DFT results

r²SCAN gives As on Te's site next to a vacancy of Te in zinc-blende CdTe [F-43m] (charge +1, atom: Te with 4 Cd at 2.76 to 2.88 Å, 4.7 Å from the defect) a net Bader charge on Te in the ground state of -0.59 e and a shift in the QTAIM atomic charge of Te from its value in the defect-free crystal of 0.01 e.